## Ir2AgRu4 in Imm2, at 4 GPa
DFT (PBEsol) results
volume: 13.8 Å^3/atom

## ordered As2Te1.5S1.5 in Cm, -1.2% biaxial strain in the (001) plane
HSE06+D3 results
volume: 25.0 Å^3/atom

## Fe5Ga2Sn in I4/mmm
MACE-MPA-0 (machine-learned potential) results
remark: doubtful: it relaxed to a cell whose proportions differ from the given one's by over 8%
volume: 13.3 Å^3/atom

## CrOF2 in C2/c
AM05 results
volume: 11.1 Å^3/atom